Calculated properties

Compound & Space group & Case & lab value & Functional & Remark & Result \\
\hline
CaRe2O8 & P4/nnc & - & - & hybrid DFT (HSE06) & - & theoretical band gap 5.7 eV \\
B2 CaTl & - & - & formation enthalpy = -39 kcal/mol, or -0.846 eV/atom (CsCl type, 298 K) & r²SCAN+rVV10 & - & formation energy -0.5 eV per atom \\
SrCu2O4 & Ibam & - & - & DFT (r2SCAN) & - & net magnetic moment 0.0 μB per atom \\
ZrNi2Si2 & I4/mmm & - & - & DFT (r2SCAN) & - & spin polarisation of the current, negative for the minority spin 0.0 %; lowest plasma frequency of any direction 4.69 eV; highest plasma frequency of any direction 6.51 eV; resistivity times mean free path 9.7 10⁻¹⁶ Ω m²; resistivity times mean free path, along the best axis 7.2 10⁻¹⁶ Ω m²; resistivity times mean free path, along the worst axis 11.7 10⁻¹⁶ Ω m² \\
Na3VO4 & R3c & - & - & DFT (r2SCAN) & without LO-TO splitting & highest zone-center phonon frequency 852 cm⁻¹ \\
Ba2LaSbO6 & C2/m & - & - & DFT (r2SCAN) & - & net magnetic moment 0.0 μB per atom \\
Li6SrIr & R-3m & - & - & DFT (r2SCAN) & - & net magnetic moment 0.0 μB per atom \\
LuAgMgS3 & R3m & gap: HSE06, wavelength: 589, thickness: 500 & - & PBEsol with independent particles and HSE06's gap, at long wavelengths & - & long-wave refractive index by independent particles 2.57; long-wave birefringence by independent particles 0.071 \\
CaZrHg6 & Fm-3m & - & - & DFT (PBEsol) & - & volume 22 Å³ per atom \\
PbBI5 & P4/n & - & - & hybrid DFT (HSE06) & - & theoretical least direct gap 2.61 eV \\
CsPaO3 & Pm-3m & - & - & DD-r²SCANH with spin-orbit coupling & - & excess of the least direct gap over the band gap by DD-r2SCANH 0.40 eV \\
Li7Cu4Si4 & P-4m2 & - & - & DFT (r2SCAN) & - & density 3.63 g/cm³; cohesive energy 3.24 eV/atom; states at Fermi level 0.284 per eV per atom \\
ZnBeI4 & I-4 & temperature: 300, bands: hse06, carriers: holes, doping: 19 & - & perturbation theory (r²SCAN) & - & electronic permittivity, as AMSET was given it 4.2 \\
NbW2Te3 & P2_1/m & - & - & r²SCAN+rVV10 & - & density 8.53 g/cm³; energy above competing phases 188 meV/atom; cohesive energy 5.29 eV/atom; states at Fermi level 0.41 per eV per atom \\
zircon-type NbBO4 & - & - & density = 5.27 g/cm³ (zircon type, X-ray density) & r²SCAN+D4 & - & density 5.26 g/cm³; energy above competing phases -61 meV/atom \\
SrPtP & P6_3/mmc & - & - & isotropic Eliashberg theory in PBEsol & - & superconducting temperature by isotropic Eliashberg theory 2.8 K \\
CsNbB2O6 & Pmn21 & - & - & DFT (r2SCAN) & without LO-TO splitting & highest zone-center phonon frequency 1525 cm⁻¹ \\
Heusler ScAg2In & - & - & - & r²SCAN+rVV10 & - & density 8.27 g/cm³; energy above competing phases -36 meV/atom; cohesive energy 3.65 eV/atom; states at Fermi level 0.37 per eV per atom \\
CaMgTe2 & Pmc21 & - & - & r²SCAN+rVV10 & - & volume 35 Å³ per atom \\
Pa2Ga & I4/mcm & - & - & DFT (PBE) & - & spin polarisation of the current, negative for the minority spin 0.0 % \\
KCuH3 & Pm-3m & - & - & DFT (r2SCAN) & - & formation energy 0.0 eV per atom \\
La2CuFeO6 & I4/m & - & - & r²SCAN+U & - & formation energy -2.6 eV per atom \\
LiBO2 & R-3c & - & - & DFT (r2SCAN) & - & net magnetic moment 0.0 μB per atom \\
AgMnIO6 & P312 & - & - & r²SCAN+U, averaged at 300 K & - & mean hole mass 1.41 mₑ \\